{"compound": "AlCl3F adsorbed on Al-terminated Al3Ta(110) precovered with 8.6 F per nm²", "system": "1.4 nm² cell", "method": "rev-vdW-DF2", "remark": "the surface itself rearranges; an adsorbed state may be short-lived", "shortest Cl–Al bond length between adsorbate and surface [Å]": 2.37, "shortest F–Al bond length between adsorbate and surface [Å]": 1.83, "max. Al-Cl bond length (adsorbate) [Å]": 2.26, "Al–F bond length in the adsorbate [Å]": 1.79}